{"compound": "AlGa5P6", "space_group": "Cm", "system": "(001) in-plane biaxial strain of +2%", "method": "PBEsol", "largest Ga–ligand distance in the first coordination shell [Å]": 2.389, "relative change in the (001) interplanar spacing [%]": -0.922}
{"compound": "InGa2AlP4", "space_group": "Pm", "system": "-1% uniaxial strain along [001]", "method": "PBE", "largest Ga–ligand distance in the first coordination shell [Å]": 2.414, "mean ε_trans [%]": 0.234}
{"compound": "In4GaAlN6", "space_group": "Cm", "system": "-3.6% uniaxial strain along [100]", "method": "r2SCAN", "largest Ga–ligand distance in the first coordination shell [Å]": 1.966, "mean ε_trans [%]": 1.084}
{"compound": "Ga2InN2Sb", "space_group": "Imm2", "system": "(001) in-plane biaxial strain of -1%", "method": "PBEsol", "largest Ga–ligand distance in the first coordination shell [Å]": 1.920, "relative change in the (001) interplanar spacing [%]": 0.780}
{"compound": "In6Ga2Te3Se5", "space_group": "Pm", "system": "-1% biaxial strain in the (001) plane", "method": "r²SCAN+D3(BJ)", "largest Ga–ligand distance in the first coordination shell [Å]": 2.649, "relative change in the (001) interplanar spacing [%]": 0.702}
{"compound": "InGa2AlSb4", "space_group": "Pmm2", "system": "-2.4% biaxial strain in the (001) plane", "method": "r2SCAN", "largest Ga–ligand distance in the first coordination shell [Å]": 2.651, "relative change in the (001) interplanar spacing [%]": 2.197}
{"compound": "ordered In0.5Ga0.5Te", "space_group": "I222", "system": "under uniaxial strain of +2% in the [100] direction", "method": "PBE", "largest Ga–ligand distance in the first coordination shell [Å]": 3.647, "mean ε_trans [%]": -0.505}
{"compound": "AlGaIn2O6", "space_group": "Cm", "system": "(001) in-plane biaxial strain of -1.6%", "method": "PBEsol", "largest Ga–ligand distance in the first coordination shell [Å]": 1.936, "relative change in the (001) interplanar spacing [%]": 0.713}
{"compound": "AlGaIn3Sb5", "space_group": "Cm", "system": "under uniaxial strain of +1% in the [100] direction", "method": "PBE", "largest Ga–ligand distance in the first coordination shell [Å]": 2.735, "mean ε_trans [%]": -0.218}
{"compound": "Ga4Ru3", "space_group": "C2/m", "system": "(100) in-plane biaxial strain of +1%", "method": "PBEsol", "largest Ga–ligand distance in the first coordination shell [Å]": 2.888, "relative change in the (100) interplanar spacing [%]": -1.485}
{"compound": "ordered Ga0.75Al0.25As", "space_group": "Cm", "system": "(001) in-plane biaxial strain of +1%", "method": "PBEsol", "largest Ga–ligand distance in the first coordination shell [Å]": 2.468, "relative change in the (001) interplanar spacing [%]": -0.743}
{"compound": "CuGaO2", "space_group": "Cmc21", "system": "+1.6% uniaxial strain along [001]", "method": "rev-vdW-DF2", "largest Ga–ligand distance in the first coordination shell [Å]": 1.986, "mean ε_trans [%]": -0.427}
{"compound": "Al2GaInN4", "space_group": "Cm", "system": "under uniaxial strain of +2.4% in the [010] direction", "method": "PBEsol", "largest Ga–ligand distance in the first coordination shell [Å]": 2.013, "mean ε_trans [%]": -0.639}
{"compound": "B2GaN2P", "space_group": "Cm", "system": "10 GPa", "method": "rev-vdW-DF2", "largest Ga–ligand distance in the first coordination shell [Å]": 1.826, "volume change [%]": -14.57}
{"compound": "Ga2Se4Sr", "space_group": "Cccm", "system": "(010) in-plane biaxial strain of +2.4%", "method": "r2SCAN", "largest Ga–ligand distance in the first coordination shell [Å]": 2.454, "relative change in the (010) interplanar spacing [%]": -1.378}
{"compound": "Ga3Nb3N8", "space_group": "Pm", "system": "-1% biaxial strain in the (100) plane", "method": "PBE", "largest Ga–ligand distance in the first coordination shell [Å]": 2.015, "relative change in the (100) interplanar spacing [%]": 0.957}
{"compound": "ordered In0.25Ga0.75N", "space_group": "Pm", "system": "under uniaxial strain of -1% in the [010] direction", "method": "PBE", "largest Ga–ligand distance in the first coordination shell [Å]": 2.018, "mean ε_trans [%]": 0.241}
{"compound": "GaAlO3", "space_group": "Cm", "system": "-1% uniaxial strain along [001]", "method": "PBEsol", "largest Ga–ligand distance in the first coordination shell [Å]": 2.045, "mean ε_trans [%]": 0.327}
{"compound": "AlAsGa2Sb2", "space_group": "Imm2", "system": "(001) in-plane biaxial strain of -3%", "method": "r2SCAN", "largest Ga–ligand distance in the first coordination shell [Å]": 2.604, "relative change in the (001) interplanar spacing [%]": 2.669}
{"compound": "InGa2Al3N6", "space_group": "Cm", "system": "-1.2% biaxial strain in the (010) plane", "method": "PBE", "largest Ga–ligand distance in the first coordination shell [Å]": 2.027, "relative change in the (010) interplanar spacing [%]": 0.798}
{"compound": "Ag5CuGaSn", "space_group": "Pmm2", "method": "PBE", "largest Ga–ligand distance in the first coordination shell [Å]": 2.987}
{"compound": "Ga2In3N6Sc", "space_group": "C2/m", "system": "under uniaxial strain of +3% in the [001] direction", "method": "r2SCAN", "largest Ga–ligand distance in the first coordination shell [Å]": 2.231, "mean ε_trans [%]": -0.701}
{"compound": "Ga4Al2SbPAs4", "space_group": "C2", "system": "+1% biaxial strain in the (001) plane", "method": "PBEsol", "largest Ga–ligand distance in the first coordination shell [Å]": 2.592, "relative change in the (001) interplanar spacing [%]": -0.948}
{"compound": "ordered In0.75Ga0.25N", "space_group": "Pm", "system": "(001) in-plane biaxial strain of -1%", "method": "PBE", "largest Ga–ligand distance in the first coordination shell [Å]": 2.046, "relative change in the (001) interplanar spacing [%]": 0.801}